Crystal	Symmetry	System	Functional	Result
ScPd2Cu	I4/mmm	-	PET-OMat-S (machine-learned potential)	elastic constant C44 71.78 GPa; Poisson's ratio (Hill average) 0.325; longitudinal speed of sound in a polycrystal 4.864 km/s; transverse speed of sound in a polycrystal 2.479 km/s; elastic Debye temperature 331.5 K
HfV2S6	P-31m	-	r2SCAN+D3(BJ)	density of states within about 0.2 eV of the Fermi level 0.529 states/eV per atom; spin polarisation near the Fermi level 97.63 %; largest spin moment on one atom 1.144 μB
LaIr2B2	Fddd	-	r²SCAN	density of states within about 0.2 eV of the Fermi level 0.405 states/eV per atom
InAl4Sb5	R3m	-	DFT-LDA	volume 29.4 Å³ per atom
InBiTe2	R3m	-	DFT-LDA	hole mass (harmonic mean over directions) 0.194 m_e
orthorhombic nickel monogermanide	Pnma	-	GGA-PBEsol	lowest optical phonon at the zone centre (negative if imaginary) 105.4 cm⁻¹
RbPBr6	C2/m	-	HSE12	mean electron mass 0.70 electron masses
Pd2InF8	C2/m	-0.5% uniaxial strain along [010]	PET-MAD-S 1.6 (machine-learned potential)	volume 13.6 Å³ per atom
CaPt2BP	I4mm	-	DFT-LDA	density of states within about 0.2 eV of the Fermi level 0.442 states/eV per atom
Ta4NiIr7	C2/m	+1% biaxial strain in the (001) plane	GGA-PBEsol	volume 14.9 Å³ per atom
scheelite-type barium tungsten oxide	-	+3% biaxial strain in the (001) plane, other dimensions held	DD-r2SCANH	calculated band gap 8.01 eV
Al3P2N	I-4m2	-	GGA-PBEsol	mean electron mass 0.23 electron masses